DFT results

Ca2ZnBi2 (P21/c); r²SCAN+rVV10; mean Bader effective charge Q_B of Ca 1.40 e; mean Bader effective charge Q_B of Zn 0.03 e; mean Bader effective charge Q_B of Bi -1.42 e
Rb2LaInBr6 (P21/c); r²SCAN+rVV10; mean Bader effective charge Q_B of Rb 0.86 e; mean Bader effective charge Q_B of La 2.00 e; mean Bader effective charge Q_B of In 0.75 e; mean Bader effective charge Q_B of Br -0.74 e